{"compound": "Cd2GeS4", "space_group": "#121", "method": "r2SCAN meta-GGA", "formation energy [eV per atom]": -0.64}